| Compound | Space group | Functional | Result |
|---|---|---|---|
| potassium lead tin oxide (K2PbSnO3) | R3m | hybrid DFT (HSE06) | calculated least direct gap 2.07 eV; density 4.80 g/cm³ |
| magnesium hydride (MgH2) | R3 | hybrid DFT (HSE06) | calculated least direct gap 5.28 eV |
| delafossite LaCuO2 | - | DFT (r2SCAN) | calculated least direct gap 2.75 eV |
| sodium bismuth molybdenum oxide (Na5BiMo4O16) | I41/a | hybrid DFT (HSE06) | calculated least direct gap 4.70 eV |
| NbOI3 | C2 | hybrid DFT (HSE06) | calculated least direct gap 1.57 eV |
| lanthanum uranium oxide (La2UO6) | P-3m1 | hybrid DFT (HSE06) | calculated least direct gap 3.32 eV |
| cesium cadmium scandium selenide (CsCdScSe3) | Cmcm | hybrid DFT (HSE06) | calculated least direct gap 2.69 eV |
| sodium beryllium zinc phosphide (Na2BeZnP2) | Ibam | hybrid DFT (HSE06) | calculated least direct gap 2.12 eV |